Computed values

PBEsol ΔSCF on HSE06 geometries run on HfO₂ on (001)-oriented Ge, Ge atom (bonded to 1 H at 1.52 Å and 3 Ge at 2.43 to 2.48 Å; 0.6 Å into the Ge from the interface) in a stack (remark: atoms' shifts narrowly missed their lab check; one small model of the interface) finished: Ge 2p binding energy shift relative to the average inside the Ge layer = -0.37 eV, ΔEB(Ge 2p, initial state) relative to the Ge interior mean = -0.42 eV, final-state (relaxation) component of the Ge 2p chemical shift referenced to the mean peak position inside the germanium = 0.05 eV